First-principles data

Formula & Symmetry & Case & Theory & CQ(⁷⁵As) [MHz] & Quadrupolar asymmetry parameter ηQ & net spin within the atom's Voronoi cell [electrons] & Atomic s spin population ρs (PAW sphere) [electrons] & PAW-sphere p spin population of the atom [electrons] \\
\hline
zinc-blende GaAs & F4̄3m, #216 & vacant Ga site (Va_Ga), charge 0, spin 3/2, about C3v symmetry, nucleus: As with 4 Ga at 2.45 to 2.47 Å, 7.96 Å from the atom with the most spin, mean of 3 alike & HSE06 & 11.3 & 0.55 & 0.037 & 0.001 & 0.021 \\